Calculated properties

When gaseous IrH(Me-amd)(NH2)(CO)2 (Me-amd: N,N'-dimethylacetamidinate) is calculated with ωB97X-D3(BJ), the magnitude of the dipole moment is 2.43 D.